DFT results

Hg$_2$PbTe$_3$ (space group Cmc2$_1$) | DFT (PBEsol) | ΔH$_f$: -0.11 eV/atom